Computed values

TiGeCSi in P3m1, (11-20) surface, 3.6 Å film by PBE (remark: doubtful: it includes the strain energy of another functional's geometry) -> surface energy 1.05 J/m²
ordered NiGe₀.₅Si₀.₅ in Pmc2₁, (010) slab, 16.9 Å slab by BLYP (remark: doubtful: it includes the strain energy of another functional's geometry) -> surface energy 1.46 J/m²